DFT results

Within RPBE at r2SCAN's lattice, a Mg–H defect pair (Mg_Al–H_i) in AlN (defect charge 0, Cs point symmetry) is found to have a length of the defect's H-N bond of 1.040 Å and a H...N separation between the hydrogen of the defect and the closest acceptor it points towards of 2.168 Å.